Calculated properties

compound  space group  system  theory  result
wurtzite AlN  -  yttrium–vacancy complex (Y_Al–V_Al), charge -1, spin 1, about Cs symmetry, nucleus: Al with 4 N at 1.78 to 1.92 Å, 3.14 Å from the atom with the most spin, mean of 2 alike  HSE06  aluminum-27 nuclear quadrupole coupling eQV_zz/h -6.81 MHz; quadrupole asymmetry parameter 0.86; site spin magnetisation (Voronoi-cell integration) 0.000 electrons; l = 0 projected spin population in the atom's PAW sphere -0.001 electrons; p-orbital spin population in the atom's PAW sphere -0.001 electrons; integrated d spin density inside the atomic PAW sphere 0.002 electrons
α-Al2O3  R-3c  C on Al's site next to Zn on Al's site, charge +1, spin 1/2, about C1 symmetry, nucleus: Al with 6 O at 1.86 to 1.96 Å, 1.91 Å from the atom with the most spin  DD-PBE0 on HSE06 geometries  aluminum-27 nuclear quadrupole coupling eQV_zz/h 1.85 MHz; site spin magnetisation (Voronoi-cell integration) -0.006 electrons